Calculated properties

an extra Rh atom in amorphous Ta50Si20N30, relaxed from the largest voids, mean over sites | r2SCAN (remark: this method missed its lab check; a learned potential made the glass; the glass settled further at some sites; single hops understate the barrier to diffusion) | lowest single-hop migration barrier 1.33 eV | solution energy at the easiest hop's saddle against bulk Rh 0.56 eV
an extra Ti atom in amorphous WN, relaxed from the largest voids, mean over sites | r2SCAN (remark: this method missed its lab check; a learned potential made the glass; single hops understate the barrier to diffusion) | lowest single-hop migration barrier 1.48 eV | solution energy at the easiest hop's saddle against bulk Ti -0.86 eV
an extra Re atom in amorphous TiN, relaxed from the largest voids, mean over sites | PBEsol on r²SCAN geometries (remark: the same calculation in r2SCAN missed its lab check; a learned potential made the glass; the glass settled further at some sites; some hops don't start from their lowest state; single hops understate the barrier to diffusion) | lowest single-hop migration barrier 2.53 eV | solution energy at the easiest hop's saddle against bulk Re 3.64 eV
W_i in amorphous Ru37Ta37N26, relaxed from the largest voids, mean over sites | PBEsol on r²SCAN geometries (remark: the same calculation in r2SCAN missed its lab check; a learned potential made the glass; single hops understate the barrier to diffusion) | lowest single-hop migration barrier 1.82 eV | solution energy at the easiest hop's saddle against bulk W 2.75 eV
Pd_i in amorphous Ti37Al27C36, relaxed from the largest voids, mean over sites | r2SCAN (remark: this method missed its lab check; a learned potential made the glass; single hops understate the barrier to diffusion) | lowest single-hop migration barrier 0.73 eV | solution energy at the easiest hop's saddle against bulk Pd -0.23 eV
Rh_i in amorphous Ru70Ta30, relaxed from the largest voids, mean over sites | r2SCAN (remark: this method missed its lab check; a learned potential made the glass; other atoms move most in some hops; single hops understate the barrier to diffusion) | lowest single-hop migration barrier 1.76 eV
Pb_i in amorphous Pd78Cu6Si16, relaxed from the largest voids, mean over sites | r2SCAN (remark: this method missed its lab check; a learned potential made the glass; single hops understate the barrier to diffusion) | lowest single-hop migration barrier 1.20 eV
Cu_i in amorphous Ni55W45, relaxed from the largest voids, mean over sites | RPBE on r²SCAN geometries (remark: the same calculation in r2SCAN missed its lab check; a learned potential made the glass; single hops understate the barrier to diffusion) | lowest single-hop migration barrier 1.66 eV
Ru_i in amorphous Ni50Ta50, relaxed from the largest voids, mean over sites | r2SCAN (remark: this method missed its lab check; a learned potential made the glass; single hops understate the barrier to diffusion) | lowest single-hop migration barrier 1.39 eV
Y_i in amorphous Ti42C17N41, relaxed from the largest voids, mean over sites | r2SCAN (remark: this method missed its lab check; a learned potential made the glass; other atoms move most in some hops; single hops understate the barrier to diffusion) | lowest single-hop migration barrier 1.97 eV | solution energy at the easiest hop's saddle against bulk Y -0.94 eV
Ir_i in amorphous MoN, relaxed from the largest voids, mean over sites | PBEsol on r²SCAN geometries (remark: the same calculation in r2SCAN missed its lab check; a learned potential made the glass; single hops understate the barrier to diffusion) | lowest single-hop migration barrier 1.33 eV | solution energy at the easiest hop's saddle against bulk Ir 2.27 eV
Mo_i in amorphous Ru50Ti50, relaxed from the largest voids, mean over sites | RPBE on r²SCAN geometries (remark: the same calculation in r2SCAN missed its lab check; a learned potential made the glass; single hops understate the barrier to diffusion) | lowest single-hop migration barrier 1.15 eV
Mg_i in amorphous Ta50N32O18, relaxed from the largest voids, mean over sites | PBEsol on r²SCAN geometries (remark: the same calculation in r2SCAN missed its lab check; a learned potential made the glass; some hops don't start from their lowest state; a lower path may be missing; the glass settled further at some sites; single hops understate the barrier to diffusion) | lowest single-hop migration barrier 1.35 eV | solution energy at the easiest hop's saddle against bulk Mg 0.05 eV
an extra Au atom in amorphous Ta2N, relaxed from the largest voids, mean over sites | r2SCAN (remark: this method missed its lab check; a learned potential made the glass; other atoms move most in some hops; the glass settled further at some sites; some hops don't start from their lowest state; single hops understate the barrier to diffusion) | lowest single-hop migration barrier 1.76 eV | solution energy at the easiest hop's saddle against bulk Au 1.96 eV
Ag_i in amorphous Ta2N, relaxed from the largest voids, mean over sites | PBEsol on r²SCAN geometries (remark: the same calculation in r2SCAN missed its lab check; a learned potential made the glass; other atoms move most in some hops; single hops understate the barrier to diffusion) | lowest single-hop migration barrier 2.14 eV | solution energy at the easiest hop's saddle against bulk Ag 3.04 eV
an extra Al atom in amorphous Cu50Ta50, relaxed from the largest voids, mean over sites | PBEsol on r²SCAN geometries (remark: the same calculation in r2SCAN missed its lab check; a learned potential made the glass; single hops understate the barrier to diffusion) | lowest single-hop migration barrier 1.09 eV
Ir_i in amorphous TaB2, relaxed from the largest voids, mean over sites | r2SCAN (remark: this method missed its lab check; a learned potential made the glass; other atoms move most in some hops; single hops understate the barrier to diffusion) | lowest single-hop migration barrier 1.82 eV | solution energy at the easiest hop's saddle against bulk Ir 2.07 eV
an extra Ir atom in amorphous TiN, relaxed from the largest voids, mean over sites | RPBE on r²SCAN geometries (remark: the same calculation in r2SCAN missed its lab check; a learned potential made the glass; single hops understate the barrier to diffusion) | lowest single-hop migration barrier 2.16 eV | solution energy at the easiest hop's saddle against bulk Ir 3.16 eV
Rh_i in amorphous W36Si14N50, relaxed from the largest voids, mean over sites | RPBE on r²SCAN geometries (remark: the same calculation in r2SCAN missed its lab check; a learned potential made the glass; the glass settled further at some sites; single hops understate the barrier to diffusion) | lowest single-hop migration barrier 1.00 eV | solution energy at the easiest hop's saddle against bulk Rh 1.61 eV
Pt_i in amorphous Ta50Si20N30, relaxed from the largest voids, mean over sites | r2SCAN (remark: this method missed its lab check; a learned potential made the glass; the glass settled further at some sites; single hops understate the barrier to diffusion) | lowest single-hop migration barrier 1.43 eV | solution energy at the easiest hop's saddle against bulk Pt 0.89 eV
an extra Sn atom in amorphous Ta4N5, relaxed from the largest voids, mean over sites | PBEsol on r²SCAN geometries (remark: the same calculation in r2SCAN missed its lab check; a learned potential made the glass; other atoms move most in some hops; the glass settled further at some sites; single hops understate the barrier to diffusion) | lowest single-hop migration barrier 1.91 eV | solution energy at the easiest hop's saddle against bulk Sn 3.41 eV
Hf_i in amorphous Ta4N5, relaxed from the largest voids, mean over sites | r2SCAN (remark: this method missed its lab check; a learned potential made the glass; the glass settled further at some sites; some hops don't start from their lowest state; some hops end in hardly any well; single hops understate the barrier to diffusion) | lowest single-hop migration barrier 1.87 eV | solution energy at the easiest hop's saddle against bulk Hf 0.56 eV
Bi_i in amorphous Ti42C17N41, relaxed from the largest voids, mean over sites | RPBE on r²SCAN geometries (remark: the same calculation in r2SCAN missed its lab check; a learned potential made the glass; the glass settled further at some sites; single hops understate the barrier to diffusion) | lowest single-hop migration barrier 1.75 eV | solution energy at the easiest hop's saddle against bulk Bi 3.69 eV
Nb_i in amorphous Ru50Ta50, relaxed from the largest voids, mean over sites | PBEsol on r²SCAN geometries (remark: the same calculation in r2SCAN missed its lab check; a learned potential made the glass; other atoms move most in some hops; single hops understate the barrier to diffusion) | lowest single-hop migration barrier 1.45 eV
Ti_i in amorphous Ta50C25N25, relaxed from the largest voids, mean over sites | PBEsol on r²SCAN geometries (remark: the same calculation in r2SCAN missed its lab check; a learned potential made the glass; a lower path may be missing; the glass settled further at some sites; single hops understate the barrier to diffusion) | lowest single-hop migration barrier 2.15 eV | solution energy at the easiest hop's saddle against bulk Ti 0.52 eV
Na_i in amorphous Ta75Si25, relaxed from the largest voids, mean over sites | PBEsol on r²SCAN geometries (remark: the same calculation in r2SCAN missed its lab check; a learned potential made the glass; single hops understate the barrier to diffusion) | lowest single-hop migration barrier 1.06 eV | solution energy at the easiest hop's saddle against bulk Na 5.21 eV
Al_i in amorphous Ru46W28N26, relaxed from the largest voids, mean over sites | RPBE on r²SCAN geometries (remark: the same calculation in r2SCAN missed its lab check; a learned potential made the glass; other atoms move most in some hops; the glass settled further at some sites; single hops understate the barrier to diffusion) | lowest single-hop migration barrier 1.34 eV | solution energy at the easiest hop's saddle against bulk Al 0.89 eV
Mo_i in amorphous WN, relaxed from the largest voids, mean over sites | PBEsol on r²SCAN geometries (remark: the same calculation in r2SCAN missed its lab check; a learned potential made the glass; a lower path may be missing; other atoms move most in some hops; single hops understate the barrier to diffusion) | lowest single-hop migration barrier 1.33 eV | solution energy at the easiest hop's saddle against bulk Mo 0.88 eV
W_i in amorphous Ti37Al27C36, relaxed from the largest voids, mean over sites | r2SCAN (remark: this method missed its lab check; a learned potential made the glass; other atoms move most in some hops; single hops understate the barrier to diffusion) | lowest single-hop migration barrier 1.28 eV | solution energy at the easiest hop's saddle against bulk W 2.19 eV
Ag_i in amorphous Cu50Zr50, relaxed from the largest voids, mean over sites | RPBE on r²SCAN geometries (remark: the same calculation in r2SCAN missed its lab check; a learned potential made the glass; other atoms move most in some hops; single hops understate the barrier to diffusion) | lowest single-hop migration barrier 0.89 eV
Ir_i in amorphous Ta50Si20N30, relaxed from the largest voids, mean over sites | PBEsol on r²SCAN geometries (remark: the same calculation in r2SCAN missed its lab check; a learned potential made the glass; the glass settled further at some sites; single hops understate the barrier to diffusion) | lowest single-hop migration barrier 1.48 eV | solution energy at the easiest hop's saddle against bulk Ir 1.01 eV
an extra Ru atom in amorphous Ti42Si8N50, relaxed from the largest voids, mean over sites | r2SCAN (remark: this method missed its lab check; a learned potential made the glass; some hops end in hardly any well; single hops understate the barrier to diffusion) | lowest single-hop migration barrier 0.94 eV | solution energy at the easiest hop's saddle against bulk Ru 1.66 eV